DFT results

Compound; Symmetry; Method; Result
MgCoRuSn; F-43m; DFT-r2SCAN; "interband ε2 (3 eV) 7.2; interband ε2 (5 eV) 8.1"
Y2Au3Al4Si2; Cmmm; DFT-r2SCAN; "interband ε2 (3 eV) 13; interband ε2 (5 eV) 7.6"
orthorhombic CrRu6Al5; No. 65; DFT-r2SCAN; "interband ε2 (0.5 eV) 60; interband ε2 (0.75 eV) 32; interband ε2 (1 eV) 28; interband ε2 (1.25 eV) 23; interband ε2 (1.5 eV) 27; interband ε2 (2 eV) 24"
YGaSi; Imma; DFT-r2SCAN; "interband ε2 (0.5 eV) 55; interband ε2 (0.75 eV) 44; interband ε2 (1 eV) 39; interband ε2 (1.25 eV) 33; interband ε2 (1.5 eV) 31; interband ε2 (2 eV) 20"
tetragonal Ti3Ir2Ga; No. 123; DFT-r2SCAN; "interband ε2 (3 eV) 21; interband ε2 (5 eV) 15"
Zr6BSb2; P-62m; DFT-r2SCAN; "interband ε2 (3 eV) 15; interband ε2 (5 eV) 8.5"
tetragonal Ta2RuB2; No. 128; DFT-r2SCAN; "interband ε2 (3 eV) 19; interband ε2 (5 eV) 14"
tetragonal Mg2AgGa; No. 123; DFT-r2SCAN; "interband ε2 (3 eV) 11; interband ε2 (5 eV) 2.1"
tetragonal Nb3Ir4Ga; No. 123; DFT-r2SCAN; "interband ε2 (0.5 eV) 46; interband ε2 (0.75 eV) 29; interband ε2 (1 eV) 18; interband ε2 (1.25 eV) 11; interband ε2 (1.5 eV) 12; interband ε2 (2 eV) 25"
Ni2RhAu; P4/mmm; DFT-r2SCAN; "interband ε2 (0.5 eV) 109; interband ε2 (0.75 eV) 78; interband ε2 (1 eV) 58; interband ε2 (1.25 eV) 43; interband ε2 (1.5 eV) 32; interband ε2 (2 eV) 22"
trigonal La2Pt4InSn; No. 164; DFT-r2SCAN; "interband ε2 (3 eV) 11; interband ε2 (5 eV) 8.6"
orthorhombic Y3ZnN; No. 62; DFT-r2SCAN; "interband ε2 (0.5 eV) 21; interband ε2 (0.75 eV) 23; interband ε2 (1 eV) 22; interband ε2 (1.25 eV) 22; interband ε2 (1.5 eV) 20; interband ε2 (2 eV) 14"
tetragonal Sm2NiGa9Ge2; No. 129; DFT-r2SCAN; "interband ε2 (0.5 eV) 101; interband ε2 (0.75 eV) 83; interband ε2 (1 eV) 51; interband ε2 (1.25 eV) 42; interband ε2 (1.5 eV) 36; interband ε2 (2 eV) 32"
RbPdH2; Cmcm; DFT-r2SCAN; "interband ε2 (0.5 eV) 0.00; interband ε2 (0.75 eV) 0.01; interband ε2 (1 eV) 0.01; interband ε2 (1.25 eV) 0.02; interband ε2 (1.5 eV) 0.28; interband ε2 (2 eV) 1.6"
rhombohedral Nb2Ru3In2; No. 166; DFT-r2SCAN; "interband ε2 (0.5 eV) 45; interband ε2 (0.75 eV) 36; interband ε2 (1 eV) 22; interband ε2 (1.25 eV) 18; interband ε2 (1.5 eV) 19; interband ε2 (2 eV) 21"
tetragonal LaPd2BiAs; No. 129; DFT-r2SCAN; "interband ε2 (3 eV) 11; interband ε2 (5 eV) 8.1"
orthorhombic Ca5MgPd6; No. 71; DFT-r2SCAN; "interband ε2 (3 eV) 5.1; interband ε2 (5 eV) 4.0"
tetragonal LaYAs2; No. 123; r²SCAN+rVV10; "interband ε2 (0.5 eV) 5.6; interband ε2 (0.75 eV) 8.7; interband ε2 (1 eV) 9.3; interband ε2 (1.25 eV) 8.9; interband ε2 (1.5 eV) 9.3; interband ε2 (2 eV) 8.8"
LuNi2 Laves phase; Fd-3m; DFT-r2SCAN; "interband ε2 (0.5 eV) 66; interband ε2 (0.75 eV) 83; interband ε2 (1 eV) 40; interband ε2 (1.25 eV) 32; interband ε2 (1.5 eV) 33; interband ε2 (2 eV) 26"
tetragonal Sc2Ni2Zn; No. 127; DFT-r2SCAN; "interband ε2 (3 eV) 13; interband ε2 (5 eV) 6.8"
orthorhombic SrPtAl3; No. 62; DFT-r2SCAN; "interband ε2 (0.5 eV) 37; interband ε2 (0.75 eV) 46; interband ε2 (1 eV) 34; interband ε2 (1.25 eV) 26; interband ε2 (1.5 eV) 20; interband ε2 (2 eV) 16"
B2 RuAl; No. 221; DFT-r2SCAN; "interband ε2 (3 eV) 11; interband ε2 (5 eV) 5.7"
Mg2AgAu5; I4/mmm; DFT-r2SCAN; "interband ε2 (0.5 eV) 56; interband ε2 (0.75 eV) 19; interband ε2 (1 eV) 11; interband ε2 (1.25 eV) 7.2; interband ε2 (1.5 eV) 4.9; interband ε2 (2 eV) 6.5"
trigonal Cu10ZnAl6; No. 162; DFT-r2SCAN; "interband ε2 (3 eV) 16; interband ε2 (5 eV) 5.7"
Y2Ag4Al3; Fmmm; DFT-r2SCAN; "interband ε2 (0.5 eV) 41; interband ε2 (0.75 eV) 33; interband ε2 (1 eV) 29; interband ε2 (1.25 eV) 26; interband ε2 (1.5 eV) 23; interband ε2 (2 eV) 20"
Y2Ni3Ge; R-3m; DFT-r2SCAN; "interband ε2 (3 eV) 13; interband ε2 (5 eV) 6.8"
hexagonal LaFe3Si2; No. 194; DFT-r2SCAN; "interband ε2 (3 eV) 10; interband ε2 (5 eV) 7.2"
Mg8PtSi2; C2/m; DFT-r2SCAN; "interband ε2 (3 eV) 17; interband ε2 (5 eV) 4.1"
tetragonal Ba3Pd2O7; No. 139; DFT-r2SCAN; "interband ε2 (0.5 eV) 5.1; interband ε2 (0.75 eV) 4.7; interband ε2 (1 eV) 6.1; interband ε2 (1.25 eV) 7.2; interband ε2 (1.5 eV) 5.3; interband ε2 (2 eV) 4.7"
rhombohedral Pd3Sn2Se2; No. 166; DFT-r2SCAN; "interband ε2 (0.5 eV) 51; interband ε2 (0.75 eV) 32; interband ε2 (1 eV) 24; interband ε2 (1.25 eV) 24; interband ε2 (1.5 eV) 21; interband ε2 (2 eV) 22"
tetragonal Ag8P; No. 139; DFT-r2SCAN; "interband ε2 (0.5 eV) 68; interband ε2 (0.75 eV) 69; interband ε2 (1 eV) 62; interband ε2 (1.25 eV) 42; interband ε2 (1.5 eV) 25; interband ε2 (2 eV) 13"
tetragonal Fe4Pt5; No. 139; DFT-r2SCAN; "interband ε2 (0.5 eV) 65; interband ε2 (0.75 eV) 37; interband ε2 (1 eV) 28; interband ε2 (1.25 eV) 33; interband ε2 (1.5 eV) 40; interband ε2 (2 eV) 32"